First-principles data

compound	space group	system	functional	bulk modulus [GPa]	expt.
wurtzite MgTe	P6_3mc, no. 186	-	MACE-MPA-0 (machine-learned potential)	34	-
double perovskite Cs2NaYCl6	-	using the Cs2NaLaCl6 cell parameters	PBEsol	13	-
TaMnNiAl	F-43m	-	PET-OMat-S (machine-learned potential)	192	-
Mg2Zn5O7	R3m, no. 160	-	rigid-ion Morse (force field)	142	-
AsP	Cmc2_1, no. 36	-	rev-vdW-DF2	34	-
MgPb3	P-6m2, no. 187	-	RPBE	32	-
MoO3	Pm-3m, no. 221	-	PBEsol	224	-
Li5ZrNAs2	P4/mmm, no. 123	-	r2SCAN	66	-
Nb2TaCN2	P3m1, no. 156	-	MACE-MPA-0 (machine-learned potential)	339	-
Janus SnSSe	P3m1, no. 156	-	PBE+D3(BJ)	35	-
ScAlO3	R-3, no. 148	R3 ordering, 64% unlike pairs	rigid-ion Morse (force field)	238	ScAlO3 (orthorhombic perovskite, Pnma): bulk modulus 218 GPa (298 K)
NbMoRu6	P-6m2	-	MACE-MPA-0 (machine-learned potential)	289	-
ordered AlP0.5As0.5	R3m, no. 160	-	PBE	75	-
ordered In0.5Ga0.5N	P3m1, no. 156	-	PET-MAD-S 1.6 (machine-learned potential)	158	-
WGe2SiO8	Immm, no. 71	-	PET-MAD-S 1.6 (machine-learned potential)	247	-
Cd3Hg3SSe5	P3m1, no. 156	-	PBE	44	-